DFT-r2SCAN run on amorphous 3:2:1 indium-gallium-zinc oxide, 36 In atoms, defect-free, quenched sample 3 (remark: such values missed their lab check, which had only other elements; a learned potential made the glass) finished: mean size of the quadrupole coupling C_Q of ¹¹⁵In (over all) = 188 MHz, mean size of the quadrupole coupling C_Q of ¹¹⁵In (over the 13 bonded to 5 O) = 199 MHz, mean size of the quadrupole coupling C_Q of ¹¹⁵In (over the 23 bonded to 6 O) = 182 MHz